According to ωB97M-V//ωB97X-D3(BJ), gaseous Pt(vtms)(CO)2 (name: dicarbonyl(vinyltrimethylsilane)platinum) has a C 2p character of the excess-electron orbital in the relaxed anion of 57 %, an O 2p character of the excess-electron orbital in the relaxed anion of 18 %, a Pt 5d character of the excess-electron orbital in the relaxed anion of 5 %, a portion of the geometry-optimised anion's extra-electron orbital falling outside the shells occupied in the free atoms of 15 % and a root-mean-square orbital radius r_rms of the excess electron (relaxed anion) of 2.4 angstrom.